DFT results

PET-OMAD-S (machine-learned potential) gives Al$_\text{Si}$ in MoSiAs (space group P4/nmm) (1 in 8) a substitution energy E$_{sub}$ of -0.04 eV. MACE-MPA-0 (machine-learned potential) predicts that B$_\text{Ge}$ (site 3 of 6) in Ge$_{6}$SiC (space group P3m1) (1 in 24) has a substitution energy E$_{sub}$ of 0.37 eV. DFT (PBEsol) predicts that Cd$_\text{Ag}$ in hexagonal Ag$_{2}$O (space group P$\bar{3}$m1) (1 in 18) has a substitution energy E$_{sub}$ of -1.40 eV. PET-MAD-S 1.6 (machine-learned potential) gives B$_\text{C}$ in TaNb$_{2}$CN$_{2}$ (space group P3m1) (1 in 4) a substitution energy E$_{sub}$ of 1.02 eV. DFT (PBEsol) predicts that In$_\text{Cd}$ (site 2 of 3) in BaCd$_{11}$ (space group I4$_{1}$/amd) (1 in 22) has a substitution energy E$_{sub}$ of 0.22 eV. MACE-MPA-0 (machine-learned potential) gives La$_\text{Mg}$ (site 2 of 3) in Mg$_{3}$Zn$_{5}$O$_{8}$ (space group Imm2) (1 in 6) a substitution energy E$_{sub}$ of -0.21 eV. PET-OMat-S (machine-learned potential) gives Zn$_\text{Ga}$ (next to 1 As and 3 Sb) in InGa$_{2}$SbAs$_{2}$ (space group P3m1) (1 in 8) a substitution energy E$_{sub}$ of 0.42 eV. DFT (PBEsol) predicts that Si$_\text{Ga}$ in Ga$_{4}$AsN$_{3}$ (space group P$\bar{4}$3m) (1 in 16) has a substitution energy E$_{sub}$ of -1.04 eV. MACE-MPA-0 (machine-learned potential) gives Ge$_\text{Ga}$ in PtGa$_{2}$ (space group I4/mmm) (under -0.8% of biaxial strain in the (001) plane, 1 in 16) a substitution energy E$_{sub}$ of 0.30 eV. r2SCAN meta-GGA gives Cl$_\text{N}$ in WMoN$_{2}$ (space group P6$_{3}$/mmc) (1 in 16) a substitution energy E$_{sub}$ of 5.00 eV. PBE+D3 gives I$_\text{Te}$ (site 1 of 6) in BiSb$_{5}$Te$_{6}$ (space group P3m1) (1 in 18) (remark: doubtful: it includes the strain energy of another functional's geometry) a substitution energy E$_{sub}$ of -0.13 eV. DFT (PBEsol) gives Bi$_\text{Ge}$ (4-fold site) in Ge$_{3}$Si$_{3}$N$_{8}$ (space group Imm2) (1 in 6) a substitution energy E$_{sub}$ of 4.74 eV. LAK gives Se substituting for N (next to 3 Hf and 3 Ti) in HfTi2N3 (space group P-3m1) (1 in 12) (remark: doubtful: it includes the strain energy of another functional's geometry) a substitution energy E$_{sub}$ of 5.46 eV. DFT (PBEsol) predicts that Ga substituting for Si in alpha-quartz SiO2 (space group P3121) (1 in 9) has a substitution energy E$_{sub}$ of 5.76 eV. MACE-MPA-0 (machine-learned potential) predicts that Hg substituting for Ga in ScCu2GaO4 (space group P-3m1) (1 in 4) has a substitution energy E$_{sub}$ of 4.33 eV. DFT (PBE) predicts that Al$_\text{In}$ in damiaoite (PtIn$_{2}$) (1 in 16) has a substitution energy E$_{sub}$ of -0.31 eV.